{"formula": "In5Sn2", "sg": "C2/m, no. 12", "case": "(001) slab, 22.1 Å thick film", "xc": "PET-OMAD-S (machine-learned potential)", "surface energy per unit area [J/m²]": 0.47}